* trigonal Ba₂MnCu₂ (#156): r²SCAN+rVV10 calculated VBM–CBM gap 0.00 eV
* tetragonal Ta₂Ir₂GaSb (#122): HSE06 calculated VBM–CBM gap 1.37 eV
* NaAgMgSnO4 (P21/c): HSE06 calculated VBM–CBM gap 2.80 eV
* tetragonal Cs₃Nb₈O₁₂ (#107): PBEsol calculated VBM–CBM gap 0.00 eV
* triclinic AgV₂F₇ (#2): HSE06 calculated VBM–CBM gap 2.48 eV
* monoclinic TlInS₂: r²SCAN+rVV10 calculated VBM–CBM gap 1.78 eV; vs expt.: band gap 2.2 eV (indirect)
* monoclinic Na₅(CN₂)₂ (#12): r²SCAN+rVV10 calculated VBM–CBM gap 0.00 eV
* Sr5EuYAl(BO3)6 (P1): HSE06 calculated VBM–CBM gap 3.24 eV
* tetragonal Pb₂BiO₂I₂F (#129): HSE06 calculated VBM–CBM gap 0.60 eV
* P2Te3O14 (R-3m): HSE06 calculated VBM–CBM gap 2.70 eV
* triclinic GdLu₆AlMo₁₂O₄₈ (#1): HSE06 calculated VBM–CBM gap 5.34 eV
* triclinic Rb₄Sr₂ZrNbO₇N (#1): DD-RSH-CAM with spin-orbit coupling calculated VBM–CBM gap 5.63 eV